Ag(111)–HfGeO$_4$(001) interface | r2SCAN+rVV10 | metal–substrate distance 2.51 angstrom
Lu3Y on amorphous HfO2 | DFT-r2SCAN (remark: a learned potential made the glass) | work function of the metal surface exposed by separating the interface 3.10 eV | unrelaxed work of adhesion 4.22 J/m^2
Rb$_2$Se(111) [Fm$\bar{3}$m]/Si(110) [Fd$\bar{3}$m] interface, fit 3 | r2SCAN+rVV10 | work of interfacial separation 0.276 J/m^2 | shortest film–substrate distance 3.46 angstrom | interface dipole Δ -2.17 eV
HgCdO$_2$(010) [C2/m] on In$_4$Sn$_3$O$_{12}$(01$\bar{1}$) [P$\bar{1}$] | r2SCAN+rVV10 with HSE06 band edges | E$_v$(HgCdO$_2$) - E$_v$(In$_4$Sn$_3$O$_{12}$) 1.20 eV | E$_c$(HgCdO$_2$) - E$_c$(In$_4$Sn$_3$O$_{12}$) 0.269 eV